crystal & space group & system & method & electron work function [eV] \\
\hline
Ti2Bi & I4/mmm & (101) surface, ending in half a plane of Ti over Bi & r2SCAN & 4.2 \\